Task: estimate the GGA-PBEsol result for monoclinic Sr2Sc3InO8 (space group Cm, No. 8).
Answer: average electronic part of the relative permittivity 4.606 and orientationally averaged refractive index in the long-wavelength limit 2.146

Task: estimate the GGA-PBEsol result for cubic tin disulfide (space group Fd-3m, No. 227) ([001], [110] shear strain component = +3.6%) (remark: doubtful).
Answer: average electronic part of the relative permittivity 7.344 and orientationally averaged refractive index in the long-wavelength limit 2.710
As measured, unstrained SnS2 (P-3m1) has an electronic permittivity of 5.7 (along c, infrared reflectivity) and a refractive index of 2.85 (at 589 nm, middle principal value).

Q: What does r2SCAN meta-GGA give for chalcopyrite BeSiAs2 (space group I-42d)?
A: The average electronic part of the relative permittivity is 9.632 and the orientationally averaged refractive index in the long-wavelength limit is 3.103.

Q: What does GGA-PBEsol give for cubic spinel zinc indate (remark: doubtful)?
A: The average electronic part of the relative permittivity is 4.806 and the orientationally averaged refractive index in the long-wavelength limit is 2.192.

Task: estimate the r2SCAN meta-GGA result for Ag2VPO6 (space group C2/m) (+1% biaxial strain in the (010) plane).
Answer: average electronic part of the relative permittivity 4.508 and orientationally averaged refractive index in the long-wavelength limit 2.123

Task: estimate the r2SCAN meta-GGA result for trigonal BaSrS2O8 (space group P-3m1, No. 164).
Answer: average electronic part of the relative permittivity 2.358, orientationally averaged refractive index in the long-wavelength limit 1.536 and refractive index difference ne − no -0.010

Task: estimate the GGA-PBEsol result for trigonal RbCdBiF6 (space group P312, No. 149) (at the lattice parameters of RbHgBiF6).
Answer: average electronic part of the relative permittivity 2.298, orientationally averaged refractive index in the long-wavelength limit 1.516 and refractive index difference ne − no -0.133

Task: estimate the GGA-PBEsol result for rhombohedral Rb2K2BeAsP (space group R3m, No. 160) (uniaxial [11-20] strain of -3%) (remark: doubtful).
Answer: average electronic part of the relative permittivity 4.614 and orientationally averaged refractive index in the long-wavelength limit 2.148

Q: What does r2SCAN+D3(BJ)-ATM give for triclinic CdInAlSe3Te (space group P1, No. 1) (uniaxial [100] strain of +3.6%)?
A: The average electronic part of the relative permittivity is 6.481 and the orientationally averaged refractive index in the long-wavelength limit is 2.546.

Q: What does GGA-PBEsol give for CuSn2GaO4 (space group C2/m) (remark: doubtful)?
A: The average electronic part of the relative permittivity is 9.043 and the orientationally averaged refractive index in the long-wavelength limit is 3.007.

Task: estimate the GGA-PBEsol result for GaPS3Se (space group P1).
Answer: average electronic part of the relative permittivity 6.423 and orientationally averaged refractive index in the long-wavelength limit 2.534

Task: estimate the GGA-PBEsol result for tetragonal CaGa2SiP4 (space group I-42m, No. 121) (remark: doubtful).
Answer: average electronic part of the relative permittivity 11.29 and orientationally averaged refractive index in the long-wavelength limit 3.360